Computed values

Calculations on Pb_In (site 3 of 3) in In₃Ga₃PAs₅ (space group R3) (1 in 12) with PBE yield a calculated gap between filled and empty levels of 0.000 eV.
Calculations on Pb₃ZrTi₂O₉ (space group Pm) with PBEsol yield a mean distance from Ti to its 5 nearest neighbours of 1.941 Å.
Calculations on HfZrCl8 (space group P2) with optB88-vdW yield a mean electron effective mass of 4.87 m_e.
With PBE, we obtain for V_H (q = 0) (site 2 of 3) in Ti₄H₅ (space group P-42m) (36-atom cell) a density of states within about 0.4 eV of the Fermi level of 0.560 states/eV per atom.
With PBEsol, we obtain for MgSn₂Br₆ (space group P-31m) a lattice constant a of 7.112 Å and a lattice constant c of 6.294 Å.
With PBE+D3(BJ), we obtain for a sheet of Bi2Sb4Te9 (space group C2/m) (1 layer) a mean distance to the nearest neighbour of 3.025 Å, a height between the outermost atoms of 7.531 Å, a lattice constant a of 4.272 Å and a lattice constant b of 22.25 Å.
Calculations on LaYAl₂O₆ (space group I-42m) with PBEsol yield a lattice constant a of 5.257 Å, a lattice constant c of 7.538 Å, a density of 6.022 g/cm³, a mean distance to the nearest neighbour of 1.993 Å and a mean distance from Al to its 6 nearest neighbours of 1.894 Å.
Calculations on C_N (site 5 of 5) in YSc₂Al₂N₅ (space group R3m) (6.67% C) with PBE yield a calculated widest gap near the Fermi level of 0.278 eV and a calculated gap between filled and empty levels of 0.000 eV.
Calculations on P_Ga (q = 0) in GaBP₂ (space group R3m) (28-atom cell) with r2SCAN yield a mean outward shift of the defect site's first shell of neighbours of 0.036 Å and a largest shift of a host atom of 0.230 Å.
Calculations on ScInGa₂O₆ (space group P3m1) with r2SCANh yield a calculated widest gap near the Fermi level of 3.442 eV and a calculated gap between filled and empty levels of 3.442 eV.
Calculations on In_Si in orthorhombic platinum silicide (12.5% In) with PBEsol yield a lattice constant a of 5.670 Å, a lattice constant b of 3.599 Å, a lattice constant c of 6.028 Å, a mean distance from the doped site to its 8 nearest neighbours of 2.743 Å and a change in volume per atom of 3.266 %.
Calculations on a neutral As vacancy in InGa2P2As (space group Cm) (36-atom cell) with HSE06 yield a calculated gap between filled and empty levels of 0.000 eV.
With r2SCAN, we obtain for a V₂CN(110) slab (space group P4/mmm) (8.3 Å film) a work function of 4.0 eV.
With MACE-MPA-0 (machine-learned potential), we obtain for V_S (q = 0) in indium zinc sulfide (space group I4₁/amd) (28-atom cell, from the pure elements) a formation energy of 2.5 eV.
Calculations on a CoNiGeSi(010) slab (space group P2₁/m) (6.5 Å film) with PBE yield a work function of 4.4 eV.
Calculations on a zinc-blende gallium(III) nitride(110) slab (14.6 Å film) with PBEsol yield a calculated band gap of 1.6 eV. Experiment gives bulk GaN (zincblende, F-43m) a band gap of 3.3 eV (low temperature).
With PBEsol, we obtain for the (10-11) surface of GeP3 (space group R-3m) (5.1 Å film) a density of states within about 0.2 eV of the Fermi level of 0.221 states/eV per atom.
With LDA, we obtain for an In₅P₄As(100) slab (space group I-4m2) (8.5 Å film) an electron affinity of 4.3 eV.
With PBEsol, we obtain for a B2 nickel monoaluminide(110) slab (space group Pm-3m) (16.2 Å film) a surface energy of 1.8 J/m2.
With PW91, we obtain for a tetragonal tin monophosphide(100) slab (5.7 Å film) a work function of 4.8 eV.
With PBEsol+D3(BJ), we obtain for Cd_In (site 4 of 4) in a sheet of In₄Se₃S (25% Cd) (remark: doubtful) a work function of 5.8 eV.
Calculations on Ce₂Al₂GeSi (space group Imm2) with PBE+D3(BJ) yield a net magnetic moment of 0.3 μB/atom.
With PBEsol, we obtain for a TlSbPBr(11-20) slab (space group R3m) (7.9 Å film) an ionization energy of 4.3 eV.
Calculations on a nanosheet of Mo₂S₃Se (space group Pmn2₁) (2 layers) with HSE06@PBE (remark: doubtful) yield an electron affinity of 4.2 eV.